[scalar-relativistic ωB97M-V] two-atom system of uncharged Ca and Xe in free space, head-on impact, CM-frame energies, lowest electronic state obtained (remark: not checked against measurements): classical turning point at 1 eV = 2.734 Å, classical turning point at 3 eV = 2.323 Å, classical turning point at 10 eV = 1.925 Å, classical turning point at 30 eV = 1.571 Å, classical turning point at 100 eV = 1.192 Å, classical turning point at 300 eV = 0.883 Å
[ωB97M-V/SMD//B3LYP-D4 with no outer waters] the aqueous conversion of [Ag(C2H3O2)(H2O)2] (distorted T-shaped, singlet, ligand bound by 1 carboxyl O) to [Ag(C2H3O2)(H2O)] (linear, singlet, ligand bound by 1 carboxyl O), balanced by liquid water; ligand, in any protonation state: acetate (remark: not checked against measurements): standard Gibbs free energy change at 25 °C = -7.0 kJ mol⁻¹